Relaxed structures from a DFT study of these cases:
- a Si dangling bond (backed by three Si, a centre of the Pb family) with As in place of the Si near the interface of Si4O5N2 on Si(001)
- a Si dangling bond (backed by three Si, a centre of the Pb family) near the interface of Si4O5N2 on Si(001)

They can include metastable forms and reference structures, such as a clean host or a free molecule. Learned potentials proposed many of the starting structures, and made any amorphous part.

A periodic cell (AsH5N22O54Si153), relaxed in HSE06:
235
Lattice="11.5491 0 0 0 11.5491 0 -0.5436 -0.5228 28.8671" pbc="T T T"
O 10.914 7.278 0.157
O 3.299 11.317 0.343
O 0.391 11.351 0.327
Si 10.3 11.413 0.524
Si 9.301 3.827 0.568
O 5.15 6.029 0.612
Si 4.94 11.247 0.632
Si 2.197 3.563 0.666
Si 4.573 7.537 0.676
Si 5.179 3.288 0.83
Si 9.475 7.441 0.998
Si 2.274 7.581 1.041
Si 1.844 11.35 1.138
Si 9.566 1.785 1.83
O 5.555 8.074 1.858
Si 1.8 5.52 2.047
Si 9.558 9.57 1.973
Si 5.481 1.459 2.137
Si 5.467 5.235 2.05
Si 1.844 1.828 2.244
Si 9.384 5.509 2.225
Si 5.534 9.664 2.299
Si 1.817 9.421 2.395
Si 7.582 1.717 3.269
Si 11.358 1.858 3.424
Si 7.395 5.596 3.421
Si 11.403 5.553 3.437
Si 7.62 9.647 3.397
Si 3.652 5.559 3.524
Si 11.338 9.45 3.529
Si 3.702 1.722 3.642
Si 3.69 9.566 3.751
Si 7.498 3.644 4.742
Si 7.501 7.603 4.709
Si 7.585 -0.069 4.823
Si 11.356 7.492 4.822
Si 11.364 11.446 4.791
Si 3.704 3.684 4.928
Si 11.379 3.701 4.871
Si 3.7 7.513 4.885
Si 3.644 11.447 5.063
Si 9.407 7.528 6.143
Si 9.479 -0.108 6.199
Si 1.748 3.682 6.245
Si 5.649 3.67 6.227
Si 9.414 3.697 6.171
Si 1.736 7.531 6.194
Si 5.645 7.553 6.191
Si 5.662 11.423 6.228
Si 1.668 11.433 6.261
Si 9.42 5.628 7.548
Si 1.71 9.472 7.539
Si 9.446 9.475 7.513
Si 1.725 1.779 7.618
Si 5.63 1.763 7.6
Si 9.456 1.79 7.577
Si 1.747 5.627 7.585
Si 5.653 5.627 7.561
Si 5.622 9.479 7.557
Si 3.682 1.751 8.924
Si 3.701 5.634 8.921
Si 11.356 5.632 8.931
Si 3.651 9.494 8.872
Si 7.542 9.487 8.914
Si 11.359 9.484 8.906
Si 7.54 1.756 8.95
Si 11.367 1.778 8.963
Si 7.537 5.635 8.959
Si -0.171 -0.163 10.314
Si 3.662 -0.17 10.285
Si 7.529 -0.165 10.324
Si -0.171 3.696 10.295
Si 3.687 3.676 10.26
Si 7.525 3.682 10.276
Si -0.171 7.588 10.276
Si 3.662 7.598 10.258
Si 7.537 7.588 10.293
Si 9.44 3.648 11.615
Si 1.775 3.66 11.635
Si 5.601 3.685 11.626
Si 9.473 7.618 11.641
Si 5.582 7.666 11.616
Si 1.767 -0.171 11.689
Si 5.568 -0.164 11.662
Si 9.461 -0.156 11.685
Si 1.75 7.561 11.658
Si 9.487 5.617 12.839
Si 5.537 5.694 12.842
Si 5.569 1.757 13.009
Si 9.446 1.763 13.048
Si 1.759 5.588 12.962
Si 1.75 1.757 13.057
Si 1.806 9.463 13.084
Si 5.612 9.529 13.121
Si 9.464 9.507 13.094
Si 7.517 5.776 14.03
Si -0.211 5.438 14.246
Si 3.699 5.666 14.306
Si -0.184 1.711 14.433
Si 7.484 1.726 14.373
Si 3.681 1.809 14.429
Si -0.132 9.432 14.429
Si 3.704 9.456 14.541
Si 7.558 9.626 14.515
Si 7.333 3.862 15.276
Si -0.119 7.359 15.53
Si 7.532 7.542 15.58
Si 3.614 3.798 15.74
Si -0.138 -0.204 15.84
Si 3.708 -0.091 15.825
Si -0.262 3.61 15.826
Si 3.737 7.46 15.869
Si 7.622 -0.012 16.048
Si 9.068 3.859 16.742
Si 5.625 4.443 16.786
Si 9.485 7.074 16.767
Si 5.786 6.793 16.942
Si 1.692 6.853 16.919
As 1.762 0.465 17.037
Si 1.703 4.346 17.05
Si 5.568 -0.033 17.312
N 9.289 5.424 17.413
Si 9.691 -0.033 17.484
O 8.295 2.753 17.76
O 1.388 7.813 18.222
O 5.355 10.12 18.206
O 6.039 3.948 18.331
N 5.642 1.35 18.422
N 9.753 7.634 18.403
O 9.467 10.232 18.448
O 1.966 3.694 18.539
O 6.292 6.977 18.497
O 10.231 1.113 18.556
Si 6.898 2.597 18.594
Si 9.691 6.012 18.947
Si 1.843 -0.031 19.349
Si 9.381 8.938 19.412
O 11.121 5.458 19.463
Si 4.419 9.948 19.544
N 3.55 -0.095 19.59
O 3.409 8.677 19.566
Si 1.804 8.377 19.666
Si 4.529 1.331 19.78
Si 7.137 7.07 19.88
N 1.034 1.484 19.962
Si 1.911 3.042 20.022
N 7.797 8.673 20.014
N 1.176 10.006 20.006
Si 10.86 1.315 20.055
O 7.402 2.31 20.095
N 8.48 5.934 20.127
N 3.47 2.523 20.566
O 1.346 7.119 20.675
O 10.382 9.025 20.739
O 7.55 -0.301 20.826
Si 0.438 5.716 20.814
O 5.404 9.717 20.802
O 10.605 -0.014 20.925
O 10.141 2.486 20.919
H 6.136 6.847 20.926
O 1.318 4.307 20.958
Si 7.006 9.745 21.071
Si 7.036 1.189 21.228
Si -0.093 10.19 21.163
N 5.357 1.166 21.326
Si 9.009 5.654 21.732
N 10.744 5.884 22.029
H 2.9 0.512 22.076
Si 3.871 1.608 22.064
O 8.629 4.162 22.219
Si 9.238 2.673 22.275
O 7.969 1.67 22.454
O 8.082 6.693 22.559
O 7.295 9.263 22.602
O 0.569 10.35 22.646
Si 7.211 7.813 23.319
O 5.626 7.426 23.373
O 3.949 2.036 23.636
O 10.141 2.442 23.584
H 1.252 4.745 23.723
Si 10.949 6.169 23.72
O 10.788 7.749 24.082
Si 1.008 10.88 24.144
H 7.07 4.378 24.346
N 0.844 5.46 24.309
O 3.223 8.082 24.346
O 2.504 -0.057 24.362
O 9.632 5.544 24.45
O 0.033 0.533 24.587
Si 4.703 7.509 24.699
Si 3.58 1.039 24.909
Si 10.483 1.652 24.946
N 7.815 7.751 24.921
N 0.878 9.48 25.118
N 7.106 4.954 25.174
Si 8.375 6.094 25.314
O 4.904 0.26 25.421
O 4.606 6.027 25.384
Si 10.906 8.753 25.355
Si 2.19 8.491 25.547
O 9.783 9.902 25.469
O 9.216 0.908 25.625
N 5.367 8.618 25.834
O 11.025 2.752 25.985
Si 1.338 5.54 25.961
Si 7.047 8.832 26.043
N 7.265 10.553 26.041
O 3.042 1.958 26.126
Si 5.736 5.145 26.177
O 1.802 7.065 26.214
Si 8.895 11.008 26.27
O 2.468 4.464 26.387
Si 5.916 -0.085 26.659
O 10.898 7.904 26.725
O 2.947 9.361 26.664
N 5.095 3.678 26.803
N 8.87 6.167 26.935
Si 3.401 3.291 27.013
N -0.007 5.24 27
Si 4.441 9.096 27.186
O 6.461 1.296 27.306
Si -0.403 3.601 27.348
O 6.301 6.028 27.427
Si 10.459 6.503 27.422
O 7.447 8.379 27.555
Si 6.064 2.749 27.938
Si 7.631 6.797 27.945
N 5.083 10.536 27.888
O 9.216 11.007 27.862
O 0.703 2.841 28.232
O 4.367 7.896 28.246
O 9.863 3.574 28.294
O 7.417 3.421 28.508
H 1.214 7.284 28.55
N 3.181 2.994 28.728
